[the learned potential PET-MAD, at its own relaxed structure and not DFT's] orthorhombic Cs2LiLaAs2 in Ibam: V0 (MLIP-relaxed structure) = 36.37 Å³ per atom, E_f (MLIP energies, MLIP-relaxed geometries) = -0.925 eV per atom, ML-potential decomposition energy (negative if stable, all structures relaxed with the same potential) = 60 meV/atom
[DFT (r2SCAN)] Cs2Na3TlO4 in Ibam: net magnetic moment μ = 0.0 μB/atom
[DFT (r2SCAN)] tetragonal SrReRhSi2 in P4/nmm: formation enthalpy = -0.6 eV per atom
[hybrid DFT (HSE06)] cubic PtP2H2 in Fd-3m: calculated E_gap = 2.0 eV